Crystal & Space group & Case & Theory & Remark & Result \\
\hline
cubic TiRuRhZn & F-43m, no. 216 & (1 1 0) slab, thickness t = 4.3 Å & PET-OMat-S (machine-learned potential) & - & surface energy γ 1.9 J m⁻² \\
orthorhombic Ga$_{5}$AlP$_{6}$ & Pmm2, no. 25 & Se replacing P (site 1 of 4), 1-in-12 replacement & DFT-PBEsol & - & computed max. energy gap near E$_{F}$ 1.133 eV; computed energy gap between occupied and unoccupied states 0.000 eV \\
monoclinic Ga$_{7}$P$_{3}$As$_{3}$Sb & Cm, no. 8 & neutral vacancy on the P sublattice (site 2 of 3), vs. pure elements, 42 atoms/cell & MS-B86bl & doubtful: it includes the strain energy of another functional's geometry & defect formation energy 3.2 eV \\
rhombohedral InCrO$_{2}$ & R-3m, no. 166 & (11-20) slab, thickness t = 4.5 Å & DFT-PBEsol & - & density of states within about 0.2 eV of the Fermi energy 0.578 states/eV per atom; spin polarization around the Fermi energy 63.36 %; largest atomic spin magnetic moment 2.313 μ_B \\